{"formula": "C1 W1", "sg": "P-6m2", "case": "Cl hopping between interstitial positions, at rest Cl takes a site of C and pushes that atom out, in the fastest direction, nearly isotropic", "xc": "RPBE + harmonic transition-state theory on rescaled r2SCAN geometries and vibrations", "remark": "not checked against measurements; the small cell strains the interstitial, raising its energy; the small cell strains the saddle, raising its energy; a lower path may have been missed; most of the impurity would be trapped at vacancies, so a measured diffusivity would be lower", "common logarithm of the diffusion constant in m² s⁻¹ at 100 °C": -67.6, "common logarithm of the diffusion constant in m² s⁻¹ at 400 °C": -40.4, "common logarithm of the diffusion constant in m² s⁻¹ at 800 °C": -27.9, "activation energy for diffusion from the Arrhenius slope at 400 °C [eV]": 4.51, "base-10 logarithm of the Arrhenius prefactor for diffusion in m²/s at 400 °C": -6.7}
{"formula": "Ti-substituted R3m InGaZnO4 (Zn-site fraction 4%, dopant density 4.9×10²⁰ cm⁻³)", "case": "crystal with Ga and Zn in separate layers, periodic array of neutral dopants, at the undoped r2SCAN lattice, no spin-orbit coupling", "xc": "TASK on r2SCAN geometries", "remark": "not checked against measurements", "electron–dopant coupling strength (RMS matrix element × cell volume, Δk = 0.50 Å⁻¹, 0.80 eV from the CB edge) [eV Å³]": 42}
{"formula": "Hf1 O4 Zr1", "sg": "Pc", "case": "N substitutional on O, on the O site with 2 Hf + 1 Zr neighbours at a mean 2.11 Å, net spin 0 μB at charge +1 and 1 μB at charge 0", "xc": "DD-r2SCAN", "remark": "a lower electronic state was found; one charge is never the lowest (negative U); one vibration describes it poorly; the host also self-traps holes; such barriers missed their lab check, and real ones can be far lower", "ΔEb for hole capture, q = 0 (classical, from potential energy curves along the configuration coordinate) [eV]": 0.01}
{"formula": "CoCl2* → CoCl* + Cl* on Co/Si-terminated CoSi(100) with 8.5 Cl/nm² preadsorbed", "case": "1.17 nm² cell", "xc": "rev-vdW-DF2", "remark": "this method missed its lab check on clean surfaces' barriers; the surface itself rearranges; the layer rearranges into a higher form than its reference, and a lower one may exist; an adsorbed state may be short-lived; the barrier may be too high, as the path starts above the reactants' lowest state; the products may have a lower form, or attract; only an estimate, as no saddle converged", "reverse activation barrier from the separately adsorbed products [eV]": 0.48}